Mg3LuSc2N3O3 (C2/m)
functional: r²SCAN+D3(BJ)
E_form: -2.53 eV/atom

C4H6S2 (Fdd2, #43)
functional: PBEsol+D3(BJ)
remark: doubtful: it relaxed to a cell whose proportions differ from the given one's by over 8%
electron band mass: 1.22 m0

WBO4 (I-4, #82)
functional: GGA-PBEsol
E_form: -1.95 eV/atom

Y2Ni4AlGe3 (P-4m2, #115), ε_[100] = -1.5%, uniaxial
functional: r²SCAN
mean density of states in a window of roughly ±0.2 eV centred on EF: 0.590 states/eV per atom
total energy per atom referenced to zero strain: 1.597 meV per atom
σ_uniaxial (tensile > 0): -2.307 GPa

C32H34N2O2S2 (P-1), at 1.5 GPa
functional: r²SCAN+D3(BJ)
frequency of the lowest Γ-point optical mode (negative values denote imaginary frequencies): 40.25 1/cm

Sr5PbSe6 (P-31m, #162), keeping the Sr5PbTe6 lattice
functional: PET-MAD-S 1.6 (machine-learned potential)
Voigt–Reuss–Hill shear modulus: 16.07 GPa
E_VRH: 36.74 GPa
C11: 42.37 GPa
C12: 8.22 GPa
C13: -1.71 GPa
C33: 60.45 GPa

Ni2B3 (P63/mmc)
functional: r²SCAN
bulk modulus B: 242 GPa

Pd2AuAgSn4 (P-3m1), on the lattice of Pd2AuCuSn4
functional: MACE-MPA-0 (machine-learned potential)
Voigt–Reuss–Hill shear modulus: 20.17 GPa
E_VRH: 56.83 GPa
C11: 116.7 GPa
C12: 102.0 GPa
C13: 74.47 GPa
C33: 209.1 GPa

rhombohedral graphite (carbon) (R-3m, #166), ε_[0001] = -1%, uniaxial
functional: TASK
optical reflectivity at a wavelength of 589 nm: 26.37 %
index of refraction n for 589 nm light: 2.441
extinction coefficient at 589 nm: 1.192
index of refraction n for 193 nm light: 0.814
extinction coefficient at 193 nm: 0.910
lab value: unstrained C (phase not stated): refractive index 2.38 (at 4000 nm)

SrMg2La (Fm-3m, #225)
functional: r²SCAN
volume per atom: 33.9 Å^3/atom

Fe5Ni6Ge (C2/m, #12)
functional: r²SCAN+rVV10
remark: doubtful: it includes the strain energy of another functional's geometry
E_form: -0.12 eV/atom

CrPdP (P-62m, #189), all spins aligned parallel
functional: r²SCAN
volume per atom: 14.2 Å^3/atom

V3SnGe5 (C2)
functional: GGA-PBEsol
E_form: -0.17 eV/atom

Ca2Lu3ScO8 (Cm, #8)
functional: r²SCAN
volume per atom: 12.9 Å^3/atom

Hf3Pt (Cmcm, #63)
functional: PET-OMat-S (machine-learned potential)
frequency of the lowest Γ-point optical mode (negative values denote imaginary frequencies): 51.57 1/cm

In4AlAsSb4 (R3m, #160), biaxial ε∥ = -1.5%, (0001) plane
functional: PET-OMat-S (machine-learned potential)
volume per atom: 33.0 Å^3/atom

Ba2SrCu3As3 (R32, #155), ε_[11-20] = -0.5%, uniaxial
functional: r²SCAN
lattice parameter a: 7.410 Å
c lattice constant: 27.46 Å
density: 5.953 g/cm³
average nearest-neighbour interatomic distance: 2.741 Å
shortest As–neighbor distance in the first coordination shell: 2.432 Å
first-shell As bond distance (max.): 2.485 Å

Mg2ZrSnO6 (R3, #146)
functional: r²SCAN
C33: 269.7 GPa
C44: 100.3 GPa
VRH Poisson's ratio: 0.265
vL (polycrystal): 7.587 km/s
polycrystalline transverse sound velocity: 4.287 km/s
θD from elastic constants: 632.3 K

Nb5Ir4Pd (P4/mmm)
functional: optPBE-vdW
E_form: -0.52 eV/atom

C6Al2Cl10N2S4 (P-1), -1% uniaxial strain along [001]
functional: r²SCAN+D3(BJ)
remark: doubtful
electron band mass: 2.09 m0

Mn3CoGa4 (P4/mmm, #123), biaxial ε∥ = +2%, (110) plane
functional: r²SCAN
mean density of states in a window of roughly ±0.2 eV centred on EF: 0.458 states/eV per atom
spin polarisation near the Fermi level: -11.27 %
maximum atom-resolved spin moment: 3.037 μ_B

Pd2AgSb (P4/mmm, #123)
functional: optPBE-vdW
frequency of the lowest Γ-point optical mode (negative values denote imaginary frequencies): -32.58 1/cm

Ta2S8ICl (C2, #5)
functional: rev-vdW-DF2
density: 4.563 g/cm³
average nearest-neighbour interatomic distance: 2.339 Å
lattice parameter a: 9.079 Å
b-axis lattice constant: 10.73 Å
c lattice constant: 6.189 Å
lattice parameter β (conventional cell): 109.5 deg

V7Ni (Im-3m, #229)
functional: r²SCAN
mean density of states in a window of roughly ±0.2 eV centred on EF: 1.212 states/eV per atom
Voigt–Reuss–Hill shear modulus: 35.57 GPa
E_VRH: 100.7 GPa
C11: 310.1 GPa
C12: 145.3 GPa
C44: 18.64 GPa